We ran SCAN on AgGaSeTe (space group P4mm) (remark: doubtful: it includes the strain energy of another functional's geometry) and found that its E_f is 0.11 eV atom⁻¹. When GeSi5VW2 (space group I4mm) is calculated with PW91, the E_f is -0.27 eV atom⁻¹. We ran RPBE+D3 on PbHgSeTe (space group Pmm2) (remark: doubtful: it includes the strain energy of another functional's geometry) and found that its E_f is -0.15 eV atom⁻¹. We ran r2SCAN meta-GGA on ordered In0.75Al0.25As (space group Cc) and found that its E_f is -0.44 eV atom⁻¹. We ran DFT (PBE) on Ge2SiTa (space group P-4m2) and found that its E_f is 0.69 eV atom⁻¹. When ordered Hf0.5Zr0.5O2 (space group P2_1/c) is calculated with r2SCAN meta-GGA, the E_f is -3.82 eV atom⁻¹. When Ru4Ge3Si (space group R3) is calculated with DFT (PBE), the E_f is -0.34 eV atom⁻¹. When MnRu3 (space group P4/mmm) is calculated with r2SCAN meta-GGA (remark: doubtful: it includes the strain energy of another functional's geometry), the E_f is 0.02 eV atom⁻¹. We ran PBE+D3(BJ) on TaSSe (space group C2) and found that its E_f is -0.97 eV atom⁻¹. We ran DFT (PBE) on YIn2GaN4 (space group Cm) and found that its E_f is -0.35 eV atom⁻¹. When ordered Sc0.5In0.5N (space group P4/mmm) is calculated with DFT-LDA, the E_f is -1.31 eV atom⁻¹. When MoN5Ti3Zr (space group R3m) is calculated with PET-OMat-S (machine-learned potential), the E_f is -1.45 eV atom⁻¹. We ran DFT (PBEsol) on FeMnNi6 (space group P4/mmm) (remark: doubtful: it includes the strain energy of another functional's geometry) and found that its E_f is -0.08 eV atom⁻¹. We ran DFT (PBE) on InBPSb (space group Pmm2) and found that its E_f is 0.17 eV atom⁻¹. When Hg6S2Se3Te (space group P3m1) is calculated with DFT (PBEsol), the E_f is -0.16 eV atom⁻¹. When BiNbO6Pb2 (space group P4/mmm) is calculated with WC, the E_f is -1.58 eV atom⁻¹. We ran vdW-DF-cx on CoNi2Sn6 (space group Immm) (remark: doubtful: it includes the strain energy of another functional's geometry) and found that its E_f is -0.12 eV atom⁻¹. We ran DFT (PBE) on ordered Si0.75Ge0.25O2 (space group C2) (remark: doubtful: it includes the strain energy of another functional's geometry) and found that its E_f is -2.47 eV atom⁻¹. When MgMn4S6 (space group R-3) is calculated with MACE-MPA-0 (machine-learned potential), the E_f is -0.71 eV atom⁻¹. When AlCaGaSe4 (space group I-4) is calculated with r2SCAN meta-GGA, the E_f is -1.24 eV atom⁻¹. We ran DFT (PBEsol) on In4NPSb2 (space group Pmm2) and found that its E_f is 0.10 eV atom⁻¹. We ran DFT (PBE) on LiAgAl2Si2 (space group P-3m1) and found that its E_f is 0.09 eV atom⁻¹. We ran DFT (PBEsol) on LaNaSe8W2 (space group I-4) and found that its E_f is -0.55 eV atom⁻¹. When CdPb2S3 (space group P-3m1) is calculated with DFT-LDA, the E_f is -0.67 eV atom⁻¹. When As2S2SnTi (space group Imm2) is calculated with r2SCAN+rVV10 (remark: doubtful: it includes the strain energy of another functional's geometry), the E_f is -0.52 eV atom⁻¹. When GeTaCSn (space group P3m1) is calculated with DFT (PBEsol), the E_f is 0.54 eV atom⁻¹. We ran DFT (PBE) on HfN3TiV (space group P3m1) (remark: doubtful) and found that its E_f is -1.40 eV atom⁻¹. When ordered BePbAs1.5P0.5 (space group R3m) is calculated with PET-MAD-S 1.6 (machine-learned potential), the E_f is 0.00 eV atom⁻¹. We ran revPBE on h-PRuZr (space group P-62m) and found that its E_f is -1.10 eV atom⁻¹. We ran DFT (PBE) on Lu2NP (space group P4/mmm) and found that its E_f is -1.33 eV atom⁻¹. When CSi2 (space group P3m1) is calculated with rev-vdW-DF2 (remark: doubtful: it includes the strain energy of another functional's geometry), the E_f is 0.22 eV atom⁻¹. When Ga6Se7 (space group P2_1/m) is calculated with DFT (PBEsol), the E_f is -0.43 eV atom⁻¹.